DFT results

Task: estimate the DFT (r2SCAN) result for the point defect Oᵢ in monoclinic HfO₂ (defect charge -2, C1 point symmetry).
Answer: mean distance from O to 2 Hf neighbours (for the defect's O) 2.092 Å and net spin moment 0 μB